DFT results

According to optB86b-vdW, bcc hafnium has a density of electronic states g(E) within roughly 0.2 eV on either side of the Fermi level of 1.804 states/eV per atom, an average band velocity magnitude at EF of 4.018 10⁵ m/s, a direction-averaged Drude plasma frequency of 6.616 eV, a ρ × λ (directional average) of 5.322 10⁻¹⁶ Ω m² and an energy relative to hcp of 173.2 meV per atom.

At the r²SCAN level, B2 MgAg (Pm-3m) shows a density of electronic states g(E) within roughly 0.2 eV on either side of the Fermi level of 0.269 states/eV per atom, an average band velocity magnitude at EF of 13.25 10⁵ m/s, a direction-averaged Drude plasma frequency of 8.612 eV and a ρ × λ (directional average) of 9.263 10⁻¹⁶ Ω m².

According to GGA-PBE, trigonal TaNbGe (P3m1) has a density of electronic states g(E) within roughly 0.2 eV on either side of the Fermi level of 0.521 states/eV per atom and an average band velocity magnitude at EF of 4.377 10⁵ m/s.

According to WC, L12 ScPd3 (Pm-3m) has a density of electronic states g(E) within roughly 0.2 eV on either side of the Fermi level of 0.718 states/eV per atom and an average band velocity magnitude at EF of 3.552 10⁵ m/s.

According to GGA-PBE, tetragonal Nb₂HfCN₂ (I4/mmm) has a density of electronic states g(E) within roughly 0.2 eV on either side of the Fermi level of 0.397 states/eV per atom.

According to GGA-PBEsol, trigonal WMoC (P3m1) has a density of electronic states g(E) within roughly 0.2 eV on either side of the Fermi level of 0.462 states/eV per atom, an average band velocity magnitude at EF of 6.603 10⁵ m/s, a GH of 163.8 GPa, a VRH-averaged elastic modulus E of 418.7 GPa, a C11 of 532.0 GPa and a C12 of 154.3 GPa.

According to GGA-PBE, palladium (Pd) (at 2 GPa) has a density of electronic states g(E) within roughly 0.2 eV on either side of the Fermi level of 2.077 states/eV per atom and an average band velocity magnitude at EF of 2.975 10⁵ m/s.

According to LDA, cubic NiAg₂Al (F-43m) has a density of electronic states g(E) within roughly 0.2 eV on either side of the Fermi level of 0.401 states/eV per atom and an average band velocity magnitude at EF of 8.721 10⁵ m/s.